Computed values

Q: What does r2SCAN+D3(BJ) give for ordered Ge0.75Si0.25 (I-42d)?
A: The volume is 21.8 A^3/atom.

Q: What does PBEsol give for Th2PAsO (P2/m)?
A: The elastic Debye temperature θ_D is 191.7 K.

Q: What does r2SCAN+D3(BJ) give for Sn_Bi in BiSF (Pnma) (1 in 8)?
A: The lattice parameter a is 6.645 Å, the lattice parameter b is 3.909 Å, the c-axis lattice parameter is 8.616 Å, the doped-site bond distance d_avg, averaged over the 6 nearest neighbours is 2.513 Å and the volumetric strain based on volume per atom is -0.312 %.

Q: What does HSE06 give for Mg5SeS3Te (Cm)?
A: The volume is 19.8 A^3/atom.

Task: estimate the SOGGA11 result for Mo_Ni in fluorite-type NiSi2 (1 in 16) (remark: doubtful).
Answer: DOS within ~0.4 eV of E_F 0.350 states/eV per atom

Task: estimate the r²SCAN result for Zr_Pt in L12 TiPt3 (Pm-3m) (3.7% Zr).
Answer: DOS within ~0.4 eV of E_F 0.586 states/eV per atom

Task: estimate the r²SCAN result for Te_As (site 5 of 6) in Ga2AlB3As6 (P1) (1 in 24).
Answer: substitution energy E_sub 1.71 eV

Task: estimate the r²SCAN result for NaLiTeF6 (P312) (remark: doubtful: the cell and its end members may not have kept one structure).
Answer: Li2TeF6–Na2TeF6 mixing energy (P312 endmembers as reference) 28.05 meV per atom

Task: estimate the HSE12s result for the (001) surface of SrRh2As2 (P21/c) (16.7 Å film).
Answer: calculated E_gap 0.00 eV

Q: What does PBEsol give for Fe3Pt4Ni2 (C2/m)?
A: The volume is 13.0 A^3/atom.

Task: estimate the HSE06 result for a neutral As vacancy (site 3 of 3) in Y6PAs5 (C2/m) (36-atom cell).
Answer: DOS within ~0.4 eV of E_F 0.137 states/eV per atom

Q: What does PBEsol give for Cd_Hg in AgHg2InTe4 (I-42m) (1 in 8)?
A: The substitution energy E_sub is -0.45 eV.